First-principles data

tetragonal ordered Mg₀.₄Hg₀.₂Zn₀.₄Se (100) (I4̄m2), thickness t = 4.1 Å; hybrid DFT (HSE06); ionization potential (IP): 6.11 eV
monoclinic ordered W₀.₅Mo₀.₅S₀.₅Se₁.₅ (P2/m), ultrathin sheet, thickness of 2 layers; rVV10; ionization potential (IP): 5.49 eV
4H-carborundum (101̄0), 8.0 Å layer with hydrogen surface passivation; hybrid DFT (HSE06); ionization potential (IP): 5.62 eV
monoclinic ordered Ge₀.₄Si₀.₆ (001) (C2/c), 9.3 Å layer with hydrogen surface passivation; TM; ionization potential (IP): 4.83 eV
CoFCl (P21/m), sheet, 2 layers; sX-LDA; ionization potential (IP): 8.60 eV
tetragonal Cs₂OsCl₅Br (100) (I4mm), thickness t = 7.3 Å; hybrid DFT (HSE06); ionization potential (IP): 6.18 eV
Pb2SeTe (I41/amd), (100) surface, 12.6 Å film; hybrid DFT (HSE06); ionization potential (IP): 4.77 eV
monoclinic CuSnSbSe₃ (010) (P2₁/m), thickness t = 4.0 Å; HSE12s; ionization potential (IP): 5.50 eV
rhombohedral strontium dithionate (R3), ultrathin sheet, thickness of 4 layers; N12-SX; ionization potential (IP): 9.08 eV
LaCoN3 (P-1), (100) surface, 16.2 Å film; DFT-PBEsol; ionization potential (IP): 2.89 eV
SiSn (Pnnm), (010) surface, 12.7 Å film, hydrogen-capped; HSEsol; ionization potential (IP): 4.78 eV
orthorhombic ordered Mg₀.₂Hg₀.₈Se₀.₂Te₀.₈ (100) (Imm2), thickness t = 4.6 Å; DFT (r2SCAN); ionization potential (IP): 5.27 eV